DFT results

MoSi2-type Zr2Pd (I4/mmm, no. 139); optB86b-vdW; lowest zone-center optical phonon frequency (negative if imaginary): 121.2 cm^-1
PtAu5 (Cmmm, no. 65), -3.6% biaxial strain in the (100) plane; r²SCAN; lowest zone-center optical phonon frequency (negative if imaginary): 63.02 cm^-1
MgNi3S4 (P-43m), +3% shear strain between [001] and [110]; r²SCAN; lowest zone-center optical phonon frequency (negative if imaginary): 98.19 cm^-1
PdNi2Ga (P4/mmm, no. 123), +1.6% biaxial strain in the (110) plane, other dimensions held; r²SCAN; lowest zone-center optical phonon frequency (negative if imaginary): 112.8 cm^-1